Computed values

HSE06 gives In2Zr4CO (space group #164) a density of electronic states g(E) within roughly 0.2 eV on either side of the Fermi level of 0.397 states/eV per atom. optB88-vdW gives InY2S (space group #166) a density of electronic states g(E) within roughly 0.2 eV on either side of the Fermi level of 0.505 states/eV per atom. LAK predicts that AgPdLu2 (space group #123) (uniaxial strain ε = +0.5% along [110]) (remark: doubtful) has a density of electronic states g(E) within roughly 0.2 eV on either side of the Fermi level of 0.521 states/eV per atom and an average Fermi velocity of 7.192 10⁵ m/s. HSEsol+SOC gives Lu3N2 (space group P-3m1) (on the lattice of Sc3N2) a density of electronic states g(E) within roughly 0.2 eV on either side of the Fermi level of 0.197 states/eV per atom. TASK predicts that Al6CuRh (space group #65) has a density of electronic states g(E) within roughly 0.2 eV on either side of the Fermi level of 0.351 states/eV per atom. HSE06 predicts that AlZn3La (space group #107) has a density of electronic states g(E) within roughly 0.2 eV on either side of the Fermi level of 0.346 states/eV per atom, a G_Hill of 49.18 GPa, a Hill Young's modulus EH of 119.5 GPa, a second-order elastic constant C11 of 146.1 GPa, a second-order elastic constant C12 of 19.60 GPa and a second-order elastic constant C13 of 46.34 GPa. r2SCAN gives ZrWTi2 (space group Fm-3m) a density of electronic states g(E) within roughly 0.2 eV on either side of the Fermi level of 1.771 states/eV per atom, an average Fermi velocity of 3.462 10⁵ m/s, an orientationally averaged unscreened plasma frequency of 6.318 eV and a direction-averaged ρλ of 5.238 10⁻¹⁶ Ω m². MGGAC predicts that Pt3Cu (space group P4/mmm) has a density of electronic states g(E) within roughly 0.2 eV on either side of the Fermi level of 1.241 states/eV per atom and an average Fermi velocity of 3.675 10⁵ m/s. LDA gives Bi2ZrHf3P2 (space group #156) a density of electronic states g(E) within roughly 0.2 eV on either side of the Fermi level of 0.260 states/eV per atom. HSE06 predicts that Zn3Sr (space group #166) has a density of electronic states g(E) within roughly 0.2 eV on either side of the Fermi level of 0.362 states/eV per atom and an average Fermi velocity of 7.960 10⁵ m/s. SOGGA gives Ga4AlAsBi4 (space group #160) a density of electronic states g(E) within roughly 0.2 eV on either side of the Fermi level of 0.096 states/eV per atom. HSE06 gives MoTaNb2 (space group #47) a density of electronic states g(E) within roughly 0.2 eV on either side of the Fermi level of 0.875 states/eV per atom and an average Fermi velocity of 6.949 10⁵ m/s. r2SCAN gives La3ZnIn2 (space group P4/mmm) (+2.25% biaxial strain in the (001) plane) a density of electronic states g(E) within roughly 0.2 eV on either side of the Fermi level of 0.838 states/eV per atom, a strain energy of 5.228 meV atom⁻¹ and a ⟨σ∥⟩ (tension positive) of 1.225 GPa. r2SCAN predicts that GaCu4Lu (space group #65) has a density of electronic states g(E) within roughly 0.2 eV on either side of the Fermi level of 0.427 states/eV per atom, an orientationally averaged unscreened plasma frequency of 6.635 eV and a direction-averaged ρλ of 8.982 10⁻¹⁶ Ω m². HISS gives ZnPt2Sc (space group #139) (uniaxial strain ε = -1.5% along [100]) a density of electronic states g(E) within roughly 0.2 eV on either side of the Fermi level of 0.224 states/eV per atom, an average Fermi velocity of 9.560 10⁵ m/s, a strain energy of 1.624 meV atom⁻¹ and a uniaxial stress σ (positive in tension) of -2.155 GPa. PBEsol gives MoSi2 (space group P4/mmm) (on the lattice of FeSi2) a density of electronic states g(E) within roughly 0.2 eV on either side of the Fermi level of 0.648 states/eV per atom and an average Fermi velocity of 3.890 10⁵ m/s. r2SCAN predicts that RuNiCaGe2 (space group #119) has a density of electronic states g(E) within roughly 0.2 eV on either side of the Fermi level of 0.338 states/eV per atom, an orientationally averaged unscreened plasma frequency of 4.044 eV, an unscreened plasma energy in the basal plane of 3.722 eV, a c-axis unscreened plasma energy of 4.620 eV, a direction-averaged ρλ of 17.98 10⁻¹⁶ Ω m² and a resistivity–mean free path product in the basal plane of 20.16 10⁻¹⁶ Ω m². N12-SX predicts that BaCuAlSi2 (space group I-4m2) has a density of electronic states g(E) within roughly 0.2 eV on either side of the Fermi level of 0.144 states/eV per atom. LDA gives AgRhHf4 (space group #123) a density of electronic states g(E) within roughly 0.2 eV on either side of the Fermi level of 0.527 states/eV per atom. PBEsol predicts that Zr2LaN3 (space group #139) has a density of electronic states g(E) within roughly 0.2 eV on either side of the Fermi level of 0.291 states/eV per atom, a G_Hill of 117.3 GPa, a Hill Young's modulus EH of 293.6 GPa, a second-order elastic constant C11 of 332.0 GPa, a second-order elastic constant C12 of 154.1 GPa and a second-order elastic constant C13 of 97.69 GPa. MS1 gives Pt3SSe2Te3 (space group #156) (uniaxial strain ε = +3% along [1-100]) (remark: doubtful) a density of electronic states g(E) within roughly 0.2 eV on either side of the Fermi level of 0.307 states/eV per atom. r2SCAN predicts that MoW2TaP4 (space group #187) has a density of electronic states g(E) within roughly 0.2 eV on either side of the Fermi level of 0.391 states/eV per atom. WC+SOC predicts that GaPt2La (space group #166) has a density of electronic states g(E) within roughly 0.2 eV on either side of the Fermi level of 0.511 states/eV per atom and an average Fermi velocity of 5.270 10⁵ m/s. r2SCAN gives GaRuSr2 (space group #160) (+0.75% biaxial strain parallel to (0001)) a density of electronic states g(E) within roughly 0.2 eV on either side of the Fermi level of 0.791 states/eV per atom, an average Fermi velocity of 3.882 10⁵ m/s, a strain energy of 1.334 meV atom⁻¹ and a ⟨σ∥⟩ (tension positive) of 0.793 GPa.